Simulation summary

Crystal, Space group, System, Functional, Remark, P 2p core-level shift relative to the perfect crystal [eV]
zinc-blende InP, F-43m, "In on P's site, charge +4, atom: P with 5 In at 2.56 to 2.88 Å, 2.9 Å from the defect", PBEsol ΔSCF on r2SCAN geometries, "such values missed their lab check, which had only other elements; one k-point can split like atoms by about 0.3 eV", 1.07